GGA-PBEsol gives hexagonal ZrSiC$_2$ (P6$_3$mc, no. 186) a formation energy from the elements of 0.0 eV atom⁻¹.
vdW-DF gives hexagonal Ta$_2$NbP$_3$ (P-62c, no. 190) (remark: doubtful: it includes the strain energy of another functional's geometry) a formation energy from the elements of -0.3 eV atom⁻¹.